Calculated properties

| formula | symmetry | system | method | remark | result |
|---|---|---|---|---|---|
| HfSiO$_{4}$ | I4$_{1}$/amd | complex formed by Al at the Si position and Y at the Hf position, charge -1, spin 1/2, about Cs symmetry, nucleus: Al with 4 O at 1.70 to 1.79 Å, part of the defect, 1.79 Å from the atom with the most spin | HSE06 hybrid DFT | - | Voronoi spin population of the atom -0.005 electrons; atomic s spin population ρ$_{s}$ (PAW sphere) -0.003 electrons; spin-up minus spin-down p occupation in the atom's PAW sphere -0.006 electrons |
| InGaZnO4 | P2/m | W on Ga's site, Ga and Zn ordered in rows, charge +2, spin 1/2, about Cs symmetry, nucleus: W with 5 O at 1.84 to 2.11 Å, part of the defect and with the most spin | r²SCAN on HSE06 geometries | sensitive to the k-mesh | Voronoi spin population of the atom 0.693 electrons |
| monoclinic HfO$_{2}$ | - | complex formed by F at the O position and La at the Hf position, charge -1, spin 1/2, on the O site with 3 Hf at a mean 2.08 Å, about C1 symmetry, nucleus: F with 2 Hf at 2.12 to 2.20 Å, 1 La at 2.34 Å and 1 O at 2.42 Å, part of the defect, 2.12 Å from the atom with the most spin | PBEsol on HSE06 geometries | this charge is never the stable one | Voronoi spin population of the atom 0.010 electrons |
| ordered Hf$_{0.5}$Zr$_{0.5}$O$_{2}$ | Pc | complex formed by C at the O position and C at the O position, polar orthorhombic phase, Hf and Zr in alternate (001) planes, charge +1, spin 1/2, on the O site with 2 Hf and 2 Zr at a mean 2.19 Å and the O site with 2 Hf and 2 Zr at a mean 2.19 Å, about C1 symmetry, nucleus: Zr with 6 O at 1.97 to 2.43 Å and 2 C at 2.28 to 2.32 Å, 2.28 Å from the atom with the most spin | DD-PBE0 on HSE06 geometries | this charge is never the stable one | Voronoi spin population of the atom 0.121 electrons |
| 4H-SiC | P63mc | vanadium (V, which isn't a vacancy) on Si's site next to a vacancy of C, 4H polytype, charge 0, spin 1/2, on the hexagonal site of C and the hexagonal site of Si, about Cs symmetry, nucleus: Si with 4 C at 1.87 to 1.90 Å, 3.13 Å from the atom with the most spin, mean of 4 alike | HSE06 hybrid DFT | - | Voronoi spin population of the atom 0.006 electrons; atomic s spin population ρ$_{s}$ (PAW sphere) 0.002 electrons; spin-up minus spin-down p occupation in the atom's PAW sphere 0.003 electrons |
| rutile TiO2 | P42/mnm | Ag on Ti's site, charge -2, spin 1/2, about C2h symmetry, nucleus: Ti with 6 O at 1.81 to 2.03 Å, 2.95 Å from the atom with the most spin, mean of 2 alike | HSE06 hybrid DFT | - | Voronoi spin population of the atom -0.007 electrons; d-orbital spin population in the atom's PAW sphere -0.007 electrons |
| wurtzite AlN | P63mc | B on Al's site next to Sc on Al's site, charge +1, spin 1/2, about Cs symmetry, nucleus: Sc with 4 N at 2.03 to 2.12 Å, part of the defect, 3.01 Å from the atom with the most spin | PBEsol on HSE06 geometries | - | Voronoi spin population of the atom -0.001 electrons |
| alpha-quartz SiO2 | P3221 | Be on Si's site, charge -1, spin 1/2, about C1 symmetry, nucleus: Si with 4 O at 1.61 Å, 4.25 Å from the atom with the most spin | DD-PBE0 on HSE06 geometries | - | Voronoi spin population of the atom 0.001 electrons |
| ZB GaAs | - | complex formed by B at the Ga position and a missing As atom, charge 0, spin 1/2, about Cs symmetry, nucleus: Ga with 4 As at 2.45 to 2.49 Å, 3.92 Å from the atom with the most spin, mean of 2 alike | HSE06 hybrid DFT | this charge is never the stable one | Voronoi spin population of the atom 0.006 electrons; atomic s spin population ρ$_{s}$ (PAW sphere) 0.003 electrons; spin-up minus spin-down p occupation in the atom's PAW sphere 0.003 electrons |
| diamond-cubic Ge | Fd$\bar{3}$m | complex formed by a vacancy and F in an interstitial position, at the measured lattice, charge 0, spin 1/2, about Cs symmetry, nucleus: Ge with 3 Ge at 2.43 to 2.46 Å and 1 F at 2.80 Å, with the most spin | r²SCAN on HSE06 geometries | sensitive to the k-mesh | Voronoi spin population of the atom 0.464 electrons |
| cubic diamond (C) | - | substitutional Sc, charge 0, spin 1/2, about Cs symmetry, nucleus: Sc with 12 C at 1.86 to 2.64 Å, part of the defect, 1.86 Å from the atom with the most spin | r²SCAN on HSE06 geometries | - | Voronoi spin population of the atom 0.127 electrons |
| bixbyite Y$_{2}$O$_{3}$ | - | Sn at the Y position, charge -2, spin 1/2, on the Y site with 6 O at a mean 2.28 Å, about C3 symmetry, nucleus: Y with 6 O at 2.21 to 2.36 Å, 3.56 Å from the atom with the most spin, mean of 3 alike | HSE06 hybrid DFT | this charge is never the stable one | Voronoi spin population of the atom 0.062 electrons; atomic s spin population ρ$_{s}$ (PAW sphere) 0.001 electrons; spin-up minus spin-down p occupation in the atom's PAW sphere 0.010 electrons; d-orbital spin population in the atom's PAW sphere 0.029 electrons; f-projected spin magnetization within the atom's PAW sphere 0.003 electrons |
| theta-Al$_{2}$O$_{3}$ | C2/m | complex formed by Hf at the Al position and Si at the Al position, charge +1, spin 1/2, on the Al site with 4 O at a mean 1.77 Å and the Al site with 6 O at a mean 1.93 Å, about Cs symmetry, nucleus: Si with 4 O at 1.63 to 1.66 Å, part of the defect, 3.23 Å from the atom with the most spin | PBEsol on HSE06 geometries | this charge is never the stable one | Voronoi spin population of the atom 0.004 electrons |
| c-Si | - | complex formed by substitutional In and substitutional Te, charge 0, spin 1/2, about C3v symmetry, nucleus: Te with 3 Si at 2.60 to 2.61 Å and 1 In at 2.85 Å, part of the defect, 2.6 Å from the atom with the most spin | DD-PBE0 on HSE06 geometries | the cell is far too small for this state | Voronoi spin population of the atom 0.026 electrons |
| zinc-blende GaP | F-43m | Ga on P's site, charge 0, spin 1, about C3v symmetry, nucleus: Ga with 4 P at 2.36 to 2.37 Å, 5.96 Å from the atom with the most spin, mean of 6 alike | DD-PBE0 on HSE06 geometries | the ground state is unsure | Voronoi spin population of the atom 0.018 electrons |
| cubic In$_{2}$O$_{3}$ | - | complex formed by Sn at the In position and Zn at the In position, charge +1, spin 1/2, on the In site with 6 O at a mean 2.19 Å and the In site with 6 O at a mean 2.19 Å, about C1 symmetry, nucleus: Zn with 4 O at 2.01 to 2.15 Å, part of the defect, 2.63 Å from the atom with the most spin | PBEsol on HSE06 geometries | a lower, rearranged state exists | Voronoi spin population of the atom 0.019 electrons |
| wurtzite GaN | P63mc | Mn on Ga's site next to a vacancy of Ga, charge 0, spin 5/2, about Cs symmetry, nucleus: Mn with 4 N at 1.72 to 1.98 Å, part of the defect and with the most spin | DD-PBE0 on HSE06 geometries | may be spin-contaminated | Voronoi spin population of the atom 3.052 electrons |
| A-type La$_{2}$O$_{3}$ | - | Co at the La position, charge +2, spin 3, about Cs symmetry, nucleus: La with 7 O at 2.32 to 2.77 Å, 3.38 Å from the atom with the most spin, mean of 2 alike | PBEsol on HSE06 geometries | a lower, rearranged state exists; not a gapped ground state in this method | Voronoi spin population of the atom 0.007 electrons |
| beta-Si3N4 | P63/m | C on Si's site next to Ti on Si's site, charge -1, spin 1/2, about Cs symmetry, nucleus: Si with 4 N at 1.68 to 1.76 Å, 3.01 Å from the atom with the most spin, mean of 2 alike | HSE06 hybrid DFT | - | Voronoi spin population of the atom 0.009 electrons; atomic s spin population ρ$_{s}$ (PAW sphere) 0.001 electrons; spin-up minus spin-down p occupation in the atom's PAW sphere 0.001 electrons; d-orbital spin population in the atom's PAW sphere 0.002 electrons |
| zincite (ZnO) | - | complex formed by Cu at the Zn position and Mg at the Zn position, charge +1, spin 1, about C1 symmetry, nucleus: Cu with 4 O at 1.89 to 1.90 Å, part of the defect and with the most spin | HSE06 hybrid DFT | - | Voronoi spin population of the atom 1.008 electrons; atomic s spin population ρ$_{s}$ (PAW sphere) -0.009 electrons; spin-up minus spin-down p occupation in the atom's PAW sphere 0.017 electrons; d-orbital spin population in the atom's PAW sphere 0.981 electrons |
| zinc-blende InP | - | As at the In position, charge +1, spin 1/2, about Td symmetry, nucleus: P with 1 As at 2.47 Å and 3 In at 2.60 Å, with the most spin, mean of 4 alike | HSE06 hybrid DFT | - | Voronoi spin population of the atom 0.177 electrons; atomic s spin population ρ$_{s}$ (PAW sphere) 0.013 electrons; spin-up minus spin-down p occupation in the atom's PAW sphere 0.088 electrons |
| monoclinic ZrO$_{2}$ | - | Rh at the Zr position, charge 0, spin 1/2, about C1 symmetry, nucleus: Zr with 7 O at 2.07 to 2.27 Å, 3.61 Å from the atom with the most spin | PBEsol on HSE06 geometries | - | Voronoi spin population of the atom 0.003 electrons |